DFT results

| Crystal | Space group | Functional | Result |
|---|---|---|---|
| Sr5O13As3 | P63/m | HSE06 | high-frequency relative permittivity 2.80; optical index n 1.67; birefringence magnitude 0.016; sub-gap reflectivity R 0.063; electronic part of the polarisability (αel) 29.1 Å³ per formula unit |
| Pb3Li14Rb2O14 | Immm | r2SCAN | high-frequency relative permittivity 3.47; ionic contribution to the dielectric constant 7.56; optical index n 1.86; birefringence magnitude 0.066; sub-gap reflectivity R 0.091; electronic part of the polarisability (αel) 40.0 Å³ per formula unit |
| Ba2TeSe | R-3m | r2SCAN and r2SCAN+rVV10 | high-frequency relative permittivity 5.14; ionic contribution to the dielectric constant 6.51; optical index n 2.27; birefringence magnitude 0.007; sub-gap reflectivity R 0.150; electronic part of the polarisability (αel) 21.8 Å³ per formula unit |
| FeCa5Si6O18 | P-1 | HSE06 | high-frequency relative permittivity 2.69; optical index n 1.64; birefringence magnitude 0.016; sub-gap reflectivity R 0.059; electronic part of the polarisability (αel) 33.2 Å³ per formula unit |
| MgS2O6F2 | P-3 | r2SCAN and r2SCAN+rVV10 | high-frequency relative permittivity 2.14; ionic contribution to the dielectric constant 1.60; optical index n 1.46; birefringence magnitude 0.047; sub-gap reflectivity R 0.035; electronic part of the polarisability (αel) 9.42 Å³ per formula unit |
| Sr5CaO6 | C2/m | r2SCAN | high-frequency relative permittivity 3.52; ionic contribution to the dielectric constant 14.3; optical index n 1.88; birefringence magnitude 0.001; sub-gap reflectivity R 0.093; electronic part of the polarisability (αel) 21.7 Å³ per formula unit |
| LaCsP4O12 | P21 | r2SCAN | high-frequency relative permittivity 2.43; ionic contribution to the dielectric constant 4.35; optical index n 1.56; birefringence magnitude 0.006; sub-gap reflectivity R 0.048; electronic part of the polarisability (αel) 22.9 Å³ per formula unit |
| VSnInF6 | P1 | HSE06 | high-frequency relative permittivity 3.22; optical index n 1.79; birefringence magnitude 0.109; sub-gap reflectivity R 0.081; electronic part of the polarisability (αel) 14.3 Å³ per formula unit |